akimotoite (MgSiO3) in R-3 by DFT-LDA -> energy at which optical absorption first reaches 10 per micrometre 7.080 eV, power reflection coefficient at 589 nm 8.295 %, real part of the complex refractive index at 589 nm 1.809, k at 589 nm 0.000, real part of the complex refractive index at 193 nm 2.138, k at 193 nm 0.059 [lab value: MgSiO3 (clinoenstatite, P21/c): refractive index 1.66 (at 589 nm)]
C$_{12}$H$_{16}$ZnN$_{2}$S$_{8}$ in C2/m by CAM-B3LYP+SOC -> theoretical E$_{g}$^dir 5.029 eV
Fe$_{3}$Co$_{3}$PdNi$_{5}$ in Pmm2, under an applied pressure of 16 GPa by DFT-LDA -> theoretical energy band gap 0.00 eV
Mg$_{3}$Y$_{3}$CuSi$_{2}$ in P$\bar{6}$2m by r2SCAN meta-GGA -> mean atomic volume 21.2 A^3/atom